DFT results

Formula, Theory, Remark, Result
gas-phase reaction InCl2I → InClI + Cl, a collision-limit estimate on ωB97M-V//PBE0-D3(BJ), not checked against measurements, log10 of an upper bound on the high-pressure rate constant in s⁻¹ (200 °C) -22.4; log10 of an upper bound on the high-pressure rate constant in s⁻¹ (300 °C) -15.5; log10 of an upper bound on the high-pressure rate constant in s⁻¹ (400 °C) -10.6
the gas-phase reaction GaH2Cl → GaHCl + H, a collision-limit estimate on PBE0-D3(BJ), not checked against measurements, log10 of an upper bound on the high-pressure rate constant in s⁻¹ (200 °C) -17.7; log10 of an upper bound on the high-pressure rate constant in s⁻¹ (300 °C) -11.7; log10 of an upper bound on the high-pressure rate constant in s⁻¹ (400 °C) -7.4
the gas-phase reaction [Ge(NEtMe)2]2 → 2 Ge(NEtMe)2, a collision-limit estimate on r2SCAN-D4//PBE0-D3(BJ), not checked against measurements; at the collision or kT/h limit, log10 of an upper bound on the high-pressure rate constant in s⁻¹ (300 °C) 13.1
gas-phase reaction HfCl3Br → HfCl2Br + Cl, a collision-limit estimate on PBE0-D3(BJ), not checked against measurements, log10 of an upper bound on the high-pressure rate constant in s⁻¹ (200 °C) -37.8; log10 of an upper bound on the high-pressure rate constant in s⁻¹ (300 °C) -28.3; log10 of an upper bound on the high-pressure rate constant in s⁻¹ (400 °C) -21.5
gas-phase reaction PMe2(NCO) → PMe2 + NCO, a collision-limit estimate on ωB97M(2)//PBE0-D3(BJ), not checked against measurements, log10 of an upper bound on the high-pressure rate constant in s⁻¹ (200 °C) -23.9; log10 of an upper bound on the high-pressure rate constant in s⁻¹ (300 °C) -16.5; log10 of an upper bound on the high-pressure rate constant in s⁻¹ (400 °C) -11.3
gas-phase reaction [Zr(OMe)4]2 → 2 Zr(OMe)4, a collision-limit estimate on r2SCAN-D4//PBE0-D3(BJ), not checked against measurements, log10 of an upper bound on the high-pressure rate constant in s⁻¹ (200 °C) 3.2; log10 of an upper bound on the high-pressure rate constant in s⁻¹ (300 °C) 5.7; log10 of an upper bound on the high-pressure rate constant in s⁻¹ (400 °C) 7.5
the gas-phase reaction TeH(tBu) → TeH + tBu, a collision-limit estimate on ωB97M-V//PBE0-D3(BJ), not checked against measurements; spin-orbit coupling is treated only roughly, log10 of an upper bound on the high-pressure rate constant in s⁻¹ (200 °C) -2.8; log10 of an upper bound on the high-pressure rate constant in s⁻¹ (300 °C) 0.8; log10 of an upper bound on the high-pressure rate constant in s⁻¹ (400 °C) 3.3
gas-phase reaction AlCl3(OH2) → AlCl3 + H2O, a collision-limit estimate on CCSD(T)//PBE0-D3(BJ), not checked against measurements, log10 of an upper bound on the high-pressure rate constant in s⁻¹ (200 °C) 4.7; log10 of an upper bound on the high-pressure rate constant in s⁻¹ (300 °C) 6.7; log10 of an upper bound on the high-pressure rate constant in s⁻¹ (400 °C) 8.1